DFT results

B2 RuTa
functional: MACE-MPA-0 (machine-learned potential)
remark: without LO-TO splitting
top zone-centre optical mode: 113 cm⁻¹

CdHgSeTe (P3m1), +6.75% shear strain between [0001] and [11-20]
functional: DFT (LDA)
ΔE vs. the undeformed cell: 5.136 meV/atom
shear stress component: 0.792 GPa

YInTe2Cl2, sheet
functional: DFT-PBEsol
remark: doubtful
electron affinity χ: 3.97 eV

YS (Fm-3m), on the lattice of ScS
functional: DFT (LDA)
near-Fermi-level density of states (DOS, window half-width ≈ 0.2 eV): 0.356 states/eV per atom
average vF: 10.70 10⁵ m/s

fcc Ru
functional: GFN1-xTB (tight binding)
Hill-averaged shear modulus GH: 152.3 GPa
polycrystalline Young's modulus (Hill): 370.0 GPa
elastic stiffness c11: 349.0 GPa
elastic stiffness c12: 149.4 GPa
elastic stiffness c44: 202.3 GPa
Voigt-Reuss-Hill Poisson ratio ν_VRH: 0.214
measured: Ru (P63/mmc): shear modulus = 172.7 GPa, Young's modulus = 412 GPa; Ru (hcp, P63/mmc): Poisson's ratio = 0.25

Ga₂Zn₂Au (Ccc2, orthorhombic), -1.5% biaxial strain in the (010) plane
functional: DFT-PBE
remark: doubtful
lattice strain Δd/d0 of the (010) planes: 1.625 %

Ru₂MoTi (P4/mmm, tetragonal)
functional: DFT-PBE
formation energy from the elements: -0.28 eV atom⁻¹

BiNaS₂ (P4/mmm, tetragonal), at 3 GPa
functional: DFT-PBEsol
mean atomic volume: 21.4 Å³ per atom